Q: What does r2SCAN+rVV10 give for Mg2CdBeS4 (Pmn21)?
A: The density is 3.00 g/cm³, the energy above competing phases is 48 meV/atom and the cohesive energy is 3.95 eV/atom.

Q: What does HSE give for Sr2(AsO4)Cl (P21/c)?
A: The calculated least direct gap is 5.80 eV.

Task: estimate the HSE result for Ba₂HfTe₄ (#55).
Answer: calculated band gap 1.05 eV

Task: estimate the r²SCAN result for Mn₃C₂ (#167).
Answer: volume 9.5 Å³/atom

Task: estimate the r2SCAN+U (on a learned potential's structures, which DFT didn't relax again where its forces were small, with any size correction from that potential's own relaxations) result for CuNi4O5 (I4/m) (ion: O, by: vacancy, directions: 1) (remark: here with no correction for the supercell's size).
Answer: migration barrier for O by vacancies along the easiest path 2.98 eV

Q: What does G0W0 with spin-orbit coupling give for Cd₂Sn₂TeI₆ (#164)?
A: The calculated band gap is 1.53 eV.

Task: estimate the r2SCAN-L result for ZnZr₄N₅ (#25).
Answer: volume 14.0 Å³/atom

Q: What does r²SCAN give for a neutral missing strontium atom (Va_Sr) in SrAg₂V₄O₁₂ (#125)?
A: The change of the net moment by a vacancy is 0.00 μB.

Task: estimate the HSE result for AlNbCl₈ (#76).
Answer: calculated least direct gap 3.59 eV and calculated band gap with spin-orbit coupling 3.56 eV

Q: What does AMSET in r2SCAN with spin-orbit coupling give for β-PbO (Pbcm) (temperature: 300, carriers: electrons, doping: 19)?
A: The Seebeck coefficient with 10¹⁹ electrons per cm³ at 300 K by AMSET is -262 μV/K.

Q: What does r²SCAN give for EuB2O4 (Pccn)?
A: The formation energy is -2.87 eV/atom.

Task: estimate the r2SCAN+D4 result for TiTaSb3S4 (P1).
Answer: bulk modulus 34 GPa